DFT results

r2SCAN meta-GGA gives the (001) face of Sc2Mg2Ag2AuZn (space group P-4m2, No. 115) (AgAu-terminated, with ScMg beneath) an E_vac − EF of 4.2 eV. HSE06 hybrid DFT predicts that the W–vacancy complex (W_Hf–Va_Hf) in monoclinic HfO2 (remark: the host may rearrange around W_Hf–v_Hf(+1); W_Hf–v_Hf can rearrange into a lower defect) has a (+/2-) charge transition level above the VBM of 1.55 eV and a (+/2-) charge transition level below the CBM of 4.14 eV.